Simulation summary

| crystal | system | theory | shortest bond from adsorbate H to surface Rh [Å] | H-H bond length within the adsorbate [Å] |
|---|---|---|---|---|
| H2 adsorbed on a (111) rhodium surface already carrying 2.5 acetylacetonate groups per square nanometer | 1.57 nm² cell, acac: acetylacetonate | rev-vdW-DF2 | 1.70 | 0.90 |